(100)-oriented Mo1 Si4 W1 surface (C2/m, #12), 11.7 Å thick
functional: revPBE
E_vac − E_F: 4.3 eV

MoCrS4 (P-6m2)
functional: PBE0
calculated largest gap near E_F: 1.200 eV
calculated ε(lowest unoccupied) − ε(highest occupied): 1.200 eV